Calculations on ordered CdTe0.2S0.8 in No. 119 with derived from HSE06, and from the study of doping limits (r2SCAN, against HSE06's band edges) yield a separation of the n-type and p-type Fermi-level pinning energies of 2.20 eV.

With r2SCAN+rVV10, we obtain for AgCuIn2Sn2S8 in C2221 a computed band gap of 1.1 eV.

Calculations on the Ba3MgO (1 0 0) surface in No. 221 with r2SCAN yield a r2SCAN energy change on adsorption of H2 without dissociation of -0.09 eV.

Calculations on disodium tetratellurite (Na2Te4O9) in No. 2 with HSE06 yield a computed smallest direct band-gap energy E_g,dir of 4.38 eV and a computed E_g^SOC of 4.20 eV.

In the lab, Ta (Im-3m) shows a density of 16.69 g/cm³ (bcc, 293 K) and a cohesive energy of 186.9 kcal/mol. Calculations on body-centered cubic tantalum metal with r2SCAN yield a ρ of 16.68 g cm⁻³, a decomposition energy ΔE_d (compound minus competing phases) of 10 meV/atom, an E_coh per atom of 7.90 eV/atom and a N(E_F) of 1.22 per eV per atom.

With r2SCAN+rVV10, we obtain for RbCeTe2 in R-3m a net spin moment of 0.0 Bohr magnetons per atom.

Calculations on VCr3Ga2C2 in P3m1 with r2SCAN yield a maximum local moment m_max of 1.61 μB, a magnetization of 0.00 T, a magnitude of the spin polarization at the Fermi level of 0.00 % and a magnetic energy difference ΔE = E_other − E_FM (lowest-energy other order) of -52 meV per magnetic atom.

With r2SCAN+U, we obtain for the (1 1 0) surface plane of nickel metasilicate (NiSiO3) in No. 15 (remark: with the H2O split) an energy of adsorption of H2O at a metal or metalloid ion site of -1.64 eV and a cation-site adsorption energy of H2O relative to that of NH3 of -0.38 eV.

Calculations on ordered GaSb0.125P0.875 in No. 216 with the study of doping limits (r2SCAN, against HSE06's band edges) yield an upper limit of the Fermi level under n-type doping, measured down from the CBM of -0.24 eV, a p-type doping limit above the VBM of -0.64 eV and a min(n-type doping limit below CBM, p-type doping limit above VBM) of -0.64 eV.

With r2SCAN, we obtain for the SrPd6As4 (20-21) surface in No. 187 a surface energy γ of 0.7 J/m^2.

Calculations on the (101) surface of CuZn2InSe4 in I-42m with r2SCAN+rVV10 yield a surface energy γ of 0.6 J/m^2.

Calculations on MgTeO4 in No. 14 with r2SCAN yield a shear modulus μ of 96 GPa and an elastic modulus (E) of 238 GPa.